Calculated properties

TiN(111), with a full layer of O in the places of the next N, and H on one O in three, N atom (in C6H19N2Si, which has no bond to the surface; bonded to H, 2 C and Si; donating an H bond to O) of reacted SiMe2(NMe2)2 (turned into C6H19N2Si (with H from the slab, with no bond to the surface)), coverage 1.08 per nm² by r²SCAN ΔSCF on r²SCAN+rVV10 geometries (remark: its lab check passed, but had no case like this; an idealized termination; other products may be lower) -> ΔBE_initial(N 1s) vs. substrate peak 2.62 eV
Ru(0001) fully covered with fcc-site H, N atom (in C7H20NSi, which has no bond to the surface; bonded to H, 2 C and Si) of reacted SiMe3(NEt2) (turned into C7H20NSi (with H from the slab, with no bond to the surface)), coverage 0.99 per nm² by r²SCAN ΔSCF on r²SCAN+rVV10 geometries (remark: not checked against measurements; other products may be lower) -> initial-state part of the N 1s shift (relative to N bonded to 2 C and Si in gaseous SiMe3(NEt2), after adding the adsorbate-free surface's work function) 5.16 eV